CoTa8 (I4/mmm), -1% equibiaxial strain in (001) / PBEsol+DMFT / largest long-lived d-shell local moment in the paramagnetic state 0.223 Bohr magnetons / max. instantaneous d moment 1.502 Bohr magnetons / quasiparticle mass enhancement factor m*/mb 1.065
O3PbRu (P63/mmc) / PBEsol+DMFT / largest long-lived d-shell local moment in the paramagnetic state 1.303 Bohr magnetons / max. instantaneous d moment 2.021 Bohr magnetons / quasiparticle mass enhancement factor m*/mb 2.008